According to PBEsol ΔSCF on r2SCAN+rVV10 geometries, a surface Mo atom (bonded to 10 Mo, and to O of the adsorbate; level with the adsorbate-free surface's top heavy atom; one of 2 alike) beside reacted N2O (split into N2 (on Mo) and O (on Mo)) on bare Mo(110) slab (surface coverage 0.89 nm⁻²) (remark: other products may be lower) has a core-level Mo 3d5/2 binding energy (from the Fermi level, calibrated to one measured line) of 227.81 eV and a core-level Mo 3d5/2 binding-energy shift (relative to the substrate's own line) of -0.09 eV.

According to B2GP-PLYP-D3(BJ)//ωB97X-D3(BJ), the gas-phase dissociation CoCp(CO) → Co(CO) + Cp (remark: not checked against measurements) has a bond dissociation energy at 0 K of 4.08 eV.

According to ωB97M-V/SMD//B3LYP-D4, the first transition state in the aqueous cleavage of the Ta-N bond of TaO(OH)2-NHTaO(OH)2 (a cluster model of the oxidised surface of a nitride of Ta) by HO2⁻ (keeping its O-O bond) (3 further explicit waters, etchant at 1 mol/L, a path on which the metal first binds the new group; at this point: Ta-O forms and H transfer) has a Ta-N Wiberg bond order (bond to the leaving group) of 0.32, an intrinsic atomic orbital charge on the central Ta of 1.92 e, an intrinsic atomic orbital charge on the leaving N of -1.01 e and a Ta-O Wiberg bond order (forming bond) of 0.04.

At the HSE06 ΔSCF on r2SCAN+rVV10 geometries level, a surface Hf atom (bonded to 7 O; 1.8 Å below the adsorbate-free surface's top heavy atom) beside intact adsorbed Hf(OMe)4 on hydroxylated (-111) surface of monoclinic HfO2 with 2.3 terminal and 2.3 bridging OH groups per nm² (surface coverage 0.76 nm⁻²) (remark: its lab check passed, but had no case like this; its calibration, in a metal, may not carry over; a bond of the surface opens; less sure for a transition metal in a compound) shows a core-level Hf 4f7/2 binding energy (from the vacuum level of the adsorbate-free surface, calibrated to one measured line) of 21.34 eV.

According to r2SCAN+rVV10//rev-vdW-DF2, the splitting of surface-bound SiIN(CH3)2 into surface-bound N(CH3)2 and SiI on the Si-terminated (210) face of TiSi (b shortest, a longest) (remark: the same calculation in rev-vdW-DF2 missed its lab check) has an activation barrier from the adsorbed reactant of 1.04 eV.

At the LAK level, intermetallic LaAl (Cmcm) (r2SCAN-optimized geometry, lattice parameters a > b > c) shows a mean Fermi velocity of 4.81 ×10⁵ m/s.

At the ωB97M-V//ωB97X-D3(BJ) level, the gas-phase dissociative ionization e⁻ + HNC → CN⁺ + H + 2 e⁻ (parent molecule: hydrogen isocyanide) shows a thermochemical threshold energy at 0 K of 18.96 eV.

According to RPBE-D3//r2SCAN+rVV10, aniline adsorbed on β-Si3N4(0001) with 6.0 NH2 and 6.0 NH per nm² (non-dissociative adsorption, θ = 0.67 nm⁻²) (remark: not checked against measurements) has an adsorption energy (negative if bound) of -0.69 eV.

According to ωB97X-D3(BJ) (ωB97X-V for some structures), the reactant complex of the gas-phase reaction MoOF4 + Si(O)(OSiH3)2 → MoO(OSiF(OSiH3)2)F3 (singlet; second reactant: a molecular model of a silanone, which is an Si=O; surface modeled: silica) has an entropy at 298 K and 1 bar relative to the separated reactants of -179.4 J/(mol K).

According to harmonic transition-state theory on r2SCAN+rVV10//rev-vdW-DF2, the reaction Si(CH3)(OC(CF3)(CHC(CF3)(O)))* → hfac* + SiCH3* on Ru(0001) (hfac: hexafluoroacetylacetonate) (remark: the same calculation in rev-vdW-DF2 missed its lab check on barriers) has a log10 of the forward rate constant in s⁻¹ (200 °C) of 9.1, a log10 of the forward rate constant in s⁻¹ (300 °C) of 9.8, a log10 of the forward rate constant in s⁻¹ (400 °C) of 10.2 and a log10 of the backward rate constant in s⁻¹ (300 °C, per site at unit coverages) of 8.7.

According to r²SCAN, a defect pair of Na in an interstitial position and substitutional Zn in diamond cubic silicon (most favourable atomic arrangement for each defect charge) has a relaxation volume (charge 0) of 16.3 Å³, a slope of the formation energy with tensile biaxial strain in the (001) plane (charge 0, minimum over orientations) of -132 meV/%, a slope of the formation energy with tensile biaxial strain in the (001) plane (charge 0, maximum over orientations) of -121 meV/%, a slope of the formation energy with tensile strain under uniaxial stress along [110] (charge 0, minimum over orientations) of -83 meV/% and a slope of the formation energy with tensile strain under uniaxial stress along [110] (charge 0, maximum over orientations) of -30 meV/%.

According to r2SCAN + T-matrix and Boltzmann transport, substitutional Ti in diamond-cubic germanium (charge-neutral) (remark: this method missed its lab check) has a threshold defect concentration (lowering the lattice thermal conductivity at 300 K by 10%) of 8.1e+18 cm⁻³ and a threshold defect concentration (lowering the lattice thermal conductivity at 300 K by 50%) of 1.6e+20 cm⁻³.

At the HSE06 (partly with r2SCAN force constants) + T-matrix and Boltzmann transport level, Ga-site Ta in ZnInGaO4 (indium gallium zinc oxide) (R3m) (ordered host, defect charge +2, carrier scattering of phonons omitted, direction-averaged) (remark: the same calculation in r2SCAN missed its lab check on dopants that give free carriers; the defect's scattering is probably a little low; the real, disordered material conducts heat much less well) shows a threshold defect concentration (lowering the lattice thermal conductivity at 300 K by 10%) of 4.1e+19 cm⁻³ and a threshold defect concentration (lowering the lattice thermal conductivity at 300 K by 50%) of 6.8e+20 cm⁻³.

According to scalar-relativistic r2SCAN, the Te + Ta system (two neutral atoms in free space) (lowest electronic state found, unrestricted calculation) has an expectation value of S² (0.4 Å apart) of 1.76, an expectation value of S² (0.45 Å apart) of 1.75, an expectation value of S² (0.5 Å apart) of 3.76, an expectation value of S² (0.6 Å apart) of 0.75, an expectation value of S² (0.7 Å apart) of 0.75 and an expectation value of S² (0.8 Å apart) of 0.75.

According to r2SCAN-D4//ωB97X-D3(BJ), the gas-phase protolysis TiI4 + (CH3)2NNH2 → Ti(CH3N(CH3)NH)I3 + HI (remark: the same calculation in ωB97M-V missed its lab check on activation energies; the saddle lies below the separated products) has an activation enthalpy at 298 K (from separated reactants, singlet path) of -9.5 kJ/mol.

At the transition-state theory on r2SCAN+rVV10 level, the reaction O-H* + WOCl4 → O-WOCl3* + HCl on amorphous Al2O3 with 7.2 OH per 100 Å² of surface (A = 1.11 nm², P = 10 Pa) (remark: this method missed its lab check on sticking probabilities; a higher saddle may lie on the way; includes a surface proton's move; one patch of a glass that a learned potential made; other bonds change too; the slab has a lower form) shows a Arrhenius activation energy of the reaction from the adsorbed state (250 °C) of 0.28 eV, a log10 of the prefactor of the reaction from the adsorbed state in s⁻¹ (250 °C) of 13.3 and a log10 of the rate constant of the reaction from the adsorbed state in s⁻¹ (250 °C) of 10.6.

According to r²SCAN, an O atom (bonded to 3 In and 1 Ga; 2.94 Å from the defect) at an O vacancy (charge 0; the missing O was bonded to 2 In and 1 Ga; nearest metals Ga at 1.6 Å, In at 1.9 Å, In at 2.6 Å, In at 3.5 Å and In at 3.7 Å) in amorphous In-Ga-Zn-O (In:Ga:Zn = 3:1:1) (remark: such values missed their lab check; a learned potential made the glass; it may ionize in a larger cell) has a quadrupole coupling C_Q of ¹⁷O of 3.93 MHz and a field-gradient asymmetry η of 0.47.

According to r2SCAN+rVV10//rev-vdW-DF2, the CCCHCC–ScSi(010) adsorption system (scandium/silicon surface termination, Miller indices in the c < a < b setting) (remark: the same calculation in rev-vdW-DF2 missed its lab check) has a formation energy (against CH4(g) and H2(g)) of 8.48 eV.

According to one-shot HSE06 on r2SCAN+rVV10 orbitals and geometries, a free-standing rutile (P42/mnm) SnO2(001) slab with 3 cation layers (nothing adsorbed on either face) (remark: not checked against measurements; a one-shot gap may be too wide; the k-mesh can miss a band edge) has an electron affinity (mean of both faces) of 5.30 eV and a computed band gap (counting any surface states) of 2.07 eV.

According to RPBE//PBE0-D3(BJ), the gas-phase reaction Al(CH3CH(CH2)CH3)2Cl → Al(CH3CH(CH2)CH3)Cl + CH3CH(CH2)CH3 (remark: not checked against measurements) has a reaction enthalpy at 298 K of 269.2 kJ/mol.

According to RPBE//rev-vdW-DF2, the reaction SiCl* + H* → HCl* + Si* on Si-terminated tetragonal MoSi2(112) precovered with 14.5 O per nm² (A = 1.24 nm²) (remark: the layer has a lower arrangement that the search missed; the barrier may be too high, as the path starts above the reactants' lowest state; the surface itself rearranges; the layer rearranges into a higher form than its reference, and a lower one may exist; may include a further rebuilding of the surface) has an energy of the transition state less that on the clean surface, both relative to the gas of 3.22 eV.

According to PBE0-D3(BJ), gaseous GeH3Br has a Ge-H distance (centre to ligand) of 1.523 Å, a Ge-Br distance (centre to ligand) of 2.306 Å, an intrinsic atomic orbital charge on the central Ge of 0.51 e and a Bader charge on the central Ge of 1.46 e.

According to r2SCAN-D4//PBE0-D3(BJ), the gas-phase reaction SiPhCl3 → SiCl3 + Ph (remark: not checked against measurements) has a bond dissociation enthalpy at 298 K of 390.4 kJ/mol.

According to HSEsol, Si-site B in 4H-silicon carbide (most favourable atomic arrangement for each defect charge) (remark: not checked against measurements) has a lowest principal value of the elastic dipole (positive if it expands the crystal) (charge 0) of -8.3 eV, a middle principal value of the elastic dipole (positive if it expands the crystal) (charge 0) of -7.5 eV and a highest principal value of the elastic dipole (positive if it expands the crystal) (charge 0) of -4.7 eV.

At the GGA-PBEsol level, rutile TiO2 with 1 Al for Ti and 1 P for Ti in 16 formula units (lowest arrangement found, stress-free, space group P1, the ideal rutile cell's axes a ≤ b) (remark: the same calculation in PBEsol on the r2SCAN+rVV10 structure missed its lab check; the rutile cell can't hold a distortion that may lower it) shows an optical permittivity along a of 6.21, an optical permittivity along b of 6.27 and an optical permittivity along c of 7.48.

According to r²SCAN, Ga-site Ru in zinc-blende gallium arsenide (F-43m) (spin-polarized, total moment 0 μB at charge state +1 and 1 μB at charge state 0) (remark: such values missed their lab check) has a relaxation energy (charge +1, from the geometry of charge 0) of 0.14 eV, a Huang Rhys factor (charge +1, from the geometry of charge 0) of 9.4, an effective phonon energy (charge +1, along the +1/0 configuration coordinate) of 13 meV, a relaxation energy (charge 0, from the geometry of charge +1) of 0.14 eV, a Huang Rhys factor (charge 0, from the geometry of charge +1) of 9.5 and an effective phonon energy (charge 0, along the +1/0 configuration coordinate) of 14 meV.

According to a collision-limit estimate on CCSD(T)//PBE0-D3(BJ), the gas-phase reaction InMe(OMe)2 → In(OMe)2 + Me (remark: not checked against measurements) has a log10 of an upper bound on the high-pressure rate constant in s⁻¹ (200 °C) of -11.5, a log10 of an upper bound on the high-pressure rate constant in s⁻¹ (300 °C) of -6.4 and a log10 of an upper bound on the high-pressure rate constant in s⁻¹ (400 °C) of -2.9.

At the r2SCAN ΔSCF on r2SCAN+rVV10 geometries level, a surface Ru atom (bonded to 6 Al and 4 Ru, and to 2 Si of the adsorbate; 0.1 Å above the adsorbate-free surface's top heavy atom) beside reacted Si2Cl6 (split into Cl3Si2 (on Ru) and 3 × Cl (on Al and Ru)) on clean RuAl(110) (surface coverage 1.00 nm⁻²) (remark: its lab check passed, but had no case like this; other products may be lower) shows a core-level Ru 3d5/2 binding-energy shift (relative to the substrate's own line) of 0.69 eV, an initial-state part of the Ru 3d5/2 shift (relative to the substrate's own line) of 0.48 eV and a final-state (screening) part of the Ru 3d5/2 shift (relative to the substrate's own line) of 0.21 eV.

At the GGA-PBEsol level, Sn at the Rh(111)/α-Al2O3(0001) coincidence interface with Al-terminated α-Al2O3 (A = 0.75 nm² per solute, coincidence lattice of 3:1 surface meshes, azimuthal rotation 30°, Al2O3 strained by -2.2% and -2.2%) (remark: not checked against measurements; an idealized interface, with no sites tried inside the Al2O3; the cell's two interfaces act on each other across the thin layer; a lower structure may exist; a lower, rearranged form isn't counted) shows a segregation energy from a substitutional site in bulk Rh (negative if bound) (most stable site) of -0.24 eV.

At the r2SCAN+rVV10 with HSE06 band edges level, W in an interstitial position in γ-indium monoselenide (R3m) (remark: a lower state may be missing; an unsure finite-size correction; unreliable, as a larger cell changes the relaxation energy greatly) shows a relaxation energy (hole capture at charge +2) of 0.23 eV and a mean phonon energy (hole capture at charge +2) of 17 meV.

At the HSE level, O-site Te in beta-gallium oxide (3-fold Ga-coordinated O site, mean distance 1.91 Å, total magnetic moment 1 μB for q = +1 and 0 μB for q = 0) (remark: one charge is never the lowest (negative U); the host also self-traps holes; such energies were too low in their lab check) shows a vertical emission energy if radiative (hole capture at charge 0) of 1.13 eV and a vertical photoionization energy (hole release from charge +1) of 3.15 eV.

At the ωB97M-V//ωB97X-D3(BJ) level, the gas-phase DEA reaction WH2F4 + e⁻ → WHF4 + H⁻ (remark: not checked against measurements) shows a thermochemical threshold energy at 0 K of 1.25 eV.